DFT results

Q: What does r2SCAN+rVV10 give for the band of the N-H stretch of hydrogen-bonded NH bonded to two Si (2 modes per cell) at the reacting site after the step N-H* + SiMe2(NMe2)2 → N-SiMe(NMe2)2* + CH4 on β-Si3N4(0001) (NH2: 6.0 nm⁻², NH: 6.0 nm⁻²) (simulation cell of 1.5 nm²) (remark: such values missed their lab check in r2SCAN+rVV10; the product may have lower forms)?
A: The intensity-weighted ⟨ν̃_harm⟩ is 3331 cm⁻¹ and the harmonic frequency ω of the deuterated analog (D for H) is 2433 cm⁻¹.

Q: What does rev-vdW-DF2 give for the band of the antisymmetric C-H stretch of CH3 bonded to Si (24 modes per cell) on (101) surface of low cristobalite (SiO2) carrying 2.4 Me3SiO and 2.4 OH groups per nm² (simulation cell of 1.6 nm²) (remark: such values missed their lab check in r2SCAN+rVV10; one of several forms of this termination)?
A: The intensity-weighted ⟨ν̃_harm⟩ is 3019 cm⁻¹.

Q: What does DFT (PBEsol) give for the band of the Si-Cl stretch of Cl bonded to Si (mixed with the motion of the slab's own bonds; 2 modes per cell) at the reacting site after the step SiH2Cl2(g) → SiH2Cl* + Cl* (at two bonded surface atoms (bare Si and bare Si)) on otherwise H-terminated Si(110) (simulation cell of 1.3 nm²) (remark: the product may have lower forms)?
A: The intensity-weighted ⟨ν̃_harm⟩ is 527 cm⁻¹.

Q: What does r2SCAN+rVV10 give for the band of the bend of SiH bonded to three C (2 modes per cell) at the reacting site before the step SiH3(g) + H* → SiH4(g) (at a surface Si atom) on H-covered 4H-SiC(0001) (simulation cell of 1.0 nm²) (remark: less sure, as it couples to atoms that were held)?
A: The intensity-weighted ⟨ν̃_harm⟩ is 789 cm⁻¹ and the harmonic frequency ω of the deuterated analog (D for H) is 593 cm⁻¹.

Task: estimate the HSE06 at r2SCAN's lattice result for the O_N-H_i associate in wurtzite gallium nitride (space group P63mc) (charge 0, Cs symmetry, local vibrational mode: the 2nd highest of 4).
Answer: mode frequency (harmonic) 1275 cm⁻¹

Q: What does RPBE at r2SCAN's lattice give for F on O's site next to interstitial H in α-Al2O3 (space group R-3c) (charge 0, C1 symmetry, local vibrational mode: the 2nd highest of 3)?
A: The harmonic wavenumber for a supercell of 80 lattice sites with single-k-point sampling is 1336 cm⁻¹.

Q: What does r2SCAN meta-GGA give for the Si_Hf-Sr_Hf associate in monoclinic hafnia (space group P21/c) (charge -2, C1 symmetry, local vibrational mode: the 2nd highest of 3) (remark: its lab check passed, but had no case like this)?
A: The mode frequency (harmonic) is 887 cm⁻¹ and the wavenumber ν̃ in the harmonic approximation (Si-30 replacing Si-28 on the defect's Si site) is 881 cm⁻¹.

Q: What does PBEsol at r2SCAN's lattice give for the Sn_Ga-O_i associate in IGZO (space group P2/m) (Ga and Zn ordered in rows, charge -1, Cs symmetry, local vibrational mode: the highest of 2 found about its light atoms, mainly a stretch of Sn-O) (remark: its lab check passed, but had no case like this; further local modes may be missing)?
A: The mode frequency (harmonic) is 805 cm⁻¹.